gas-phase GeCl4 + Ga(CH3)3 ligand-exchange product complex before dissociation into GeCl3CH3 and Ga(CH3)2Cl, singlet by r2SCAN-D4//ωB97X-D3(BJ) (remark: not checked against measurements) → enthalpy at 298 K relative to the separated reactants -132.3 kJ/mol
amorphous In-Ga-Zn-O (In:Ga:Zn = 1:2:1), Ga atom (bonded to 4 O; 3.81 Å from the defect) at an O vacancy holding one H (charge -1; as H on metal; the missing O was bonded to 2 In, 1 Ga and 1 Zn; nearest metals Zn at 1.9 Å, In at 2.3 Å, In at 2.3 Å, Ga at 2.5 Å and In at 3.4 Å) by HSE06 on r2SCAN geometries (remark: such values missed their lab check; a learned potential made the glass; it may ionize in a larger cell; metals trap two of the electrons, and in HSE06 such forms are almost never as stable as charge +1) → quadrupole coupling C_Q of ⁷¹Ga 13.2 MHz
amorphous In-Ga-Zn-O (In:Ga:Zn = 2:1:1), O atom (bonded to 3 In and 1 Ga at 2.02 to 2.29 Å), defect-free, quenched sample 8 by r2SCAN with semicore states (remark: such values missed their lab check; a learned potential made the glass; the sign means little, as η is near 1) → quadrupole coupling C_Q of ¹⁷O 2.09 MHz
heavily bismuth-doped ZnO (P63mc, 2.78% of the zinc replaced, 1.2×10²¹ dopant atoms/cm³), periodic array of neutral dopants, at the undoped r2SCAN lattice, no spin-orbit coupling by LAK on r2SCAN geometries (remark: not checked against measurements) → Fermi level above the conduction band edge (undoped host with as many electrons in rigid bands) 1.181 eV, density of states at the Fermi level (undoped host with as many electrons in rigid bands) 2e+21 per eV per cm³
O-deficient site (V_O) with added H close to the a-La2O3/a-HfO2 interface, 0.5 Å into the amorphous HfO2 from interface 1 by HSE06 (remark: one site in one model; not checked against measurements) → binding energy (positive if bound) relative to a free H atom (charge +1 before and after) 3.60 eV, binding energy (positive if bound) relative to a free H atom (charge 0 before and after) 2.88 eV, binding energy (positive if bound) relative to a free H atom (charge -1 before and after) 3.03 eV, binding energy (positive if bound) relative to a free H atom (Fermi level at the CBM of amorphous La2O3) 2.71 eV
Sc-substituted polar orthorhombic HfO2 with Sc on 12.5% of cation sites and 3.12% of the O sites vacant to compensate it, (111) film at -2% biaxial strain, one quasi-random Hf28Sc4O62 cell, uniform polarization reversal with the polar and spacer layers swapping roles by r2SCAN+rVV10 (remark: this method missed its lab check; real films switch at far lower fields) → intrinsic coercive field from the path's steepest slope (forward) 16.1 MV/cm, intrinsic coercive field from the path's steepest slope (backward) 7.9 MV/cm
Ni substituting for Cu at the coincidence interface of Al-terminated θ-CuAl2(001) with Ta-terminated WC-type TaN(0001), most stable site, one solute atom per 1.08 nm², matched at 3:15 surface cells, rotated by 15°, TaN strained by 0.1% and -3.7% by r2SCAN (remark: an idealized interface, with no sites tried inside the TaN) → shortest Ni-Al distance from the solute 2.35 Å, shortest Ni-Cu distance from the solute 2.37 Å, Bader charge of the Ni solute -3.54 e, Voronoi volume of the Ni solute 12.1 Å³
PZT 50/50 (space group No. 160), vanadium atom occupying a lead lattice site, on the 3a site with 9 O neighbours at a mean 2.77 Å by HSE06 (remark: a charge may not be stable; a further charge may be stable; this method missed its lab check) → highest stable charge 3 e, lowest stable charge -3 e